Computed values

Formula, System, Method, Remark, Bond length of the newly formed Ga–F bond in the product state [Å]
GaAs(110) passivated by one OH on each outermost Ga and one H on each outermost As, "etch step *Ga + *OH + HF(g) + NH3(g) → *Ga-F + H2O(g) + NH3(g) (HF turning OH into H2O, with NH3 as the proton's relay), lateral cell area of 1.35 nm²", r²SCAN+rVV10, "the surface is metastable, as it has a lower form", 1.79